DFT results

- NiFe [Fmmm, No. 69]: GGA-PBEsol DOS within ~0.4 eV of E$_F$ 1.002 states/eV per atom, near-E$_F$ spin polarization -31.68 %, maximum local spin moment 2.587 μB; vs observed: Fe0.5Ni0.5 (alloy, Fm-3m): ordered moment = 2.6 μB (for Fe, neutron diffraction and magnetometry)
- lithium aluminide [I4$_1$/amd, No. 141], Ga-for-Li substitution, -0.75% (001) epitaxial strain, dopant fraction 1/16: r²SCAN (remark: doubtful: it includes the strain energy of another functional's geometry) substitution energy E$_{sub}$ 0.9 eV
- (100)-oriented TiMoGeSi$_3$ surface [C2, No. 5], 4.1 Å slab: PET-OMat-S (machine-learned potential) surface energy γ 1.5 J/m^2
- PtNi$_4$Al$_5$ [P4/mmm, No. 123]: GGA-PBEsol length of lattice vector a 2.888 Å, unit-cell parameter c 14.68 Å, theoretical density 7.658 g/cm^3, ⟨d$_{NN}$⟩ 2.498 Å, minimum distance between any two atoms 2.481 Å
- BiSbSe$_3$ [R3m, No. 160], two-dimensional (2D) nanosheet, 2-layer: HSE calculated E$_g$ 0.7 eV
- Au [Fm-3m], Ag substituting for Au, 1 in 27: r2SCAN+D4 (remark: doubtful: it includes the strain energy of another functional's geometry) substitution energy E$_{sub}$ -0.3 eV
- (100)-oriented MgMnGe surface [P4/nmm, No. 129], 9.7 Å slab: RPBE (remark: doubtful: it includes the strain energy of another functional's geometry) surface energy γ 1.1 J/m^2
- (11$\bar{2}$0)-oriented Li$_4$NCl surface [R$\bar{3}$m, No. 166], 7.2 Å slab: revPBE calculated E$_g$ 1.6 eV